First-principles data

With PBEsol on rescaled r2SCAN geometries, we obtain for iodine at an interstitial site in nickel monosilicide (NiSi) in Pnma (most stable site, I taken from HI with release of H2) (remark: not checked against measurements; the lowest interstitial has a host atom off its site, which may take a high barrier to reach; the small cell strains the interstitial, raising its energy) a solution energy E_sol excluding zero-point energy of 6.32 eV and an impurity solution energy after r2SCAN zero-point correction of 6.34 eV. Calculations on an In atom (bonded to 5 O; 3.58 Å from the defect) at interstitial H (charge -1; as H on metal; nearest metals Ga at 1.7 Å, Ga at 1.8 Å, Ga at 2.7 Å, Ga at 2.9 Å and Zn at 3.2 Å) in amorphous multicomponent oxide with In, Ga and Zn cations in a mole ratio of 1:4:1 with LAK on r2SCAN geometries (remark: such values missed their lab check, which had only other elements; a learned potential made the glass; usually not the lowest form at this charge) yield a C_Q (e²qQ/h) of ¹¹⁵In of 270 MHz.